Computed values

According to transition-state theory on ωB97M-V//r2SCAN+rVV10, the reaction O-H* + BCl3 → O-BCl2* + HCl (first ligand exchange) on α-cristobalite SiO2(101) terminated by 4.9 non-geminal single silanol groups per nm² (lateral cell area of 1.63 nm²) (remark: r2SCAN+rVV10 missed its lab check on barriers; a lower path may exist; other bonds change too) has a log₁₀ of the first-order rate constant for reaction from the adsorbed state, in s⁻¹, at 100 °C of 7.3 and a log₁₀ of the first-order rate constant for reaction from the adsorbed state, in s⁻¹, at 200 °C of 8.3.